Simulation summary

Crystal; System; Method; Remark; Surface stress f along the 5.23 Å cell axis (f > 0 for tension) [N/m]; Tension-positive surface stress at right angles to the cell's 5.23 Å side [N/m]; Absolute off-diagonal component of the surface stress tensor, with one axis along the 5.23 Å cell edge [N/m]
freestanding (110)-oriented film of SnO2 in the α-PbO2 structure (Pbcn, 3 cation layers thick); hkl relative to a 4.7 Å × 5.7 Å × 5.2 Å cell, unpassivated; r2SCAN+rVV10; not checked against measurements; -1.70; -0.95; 0.00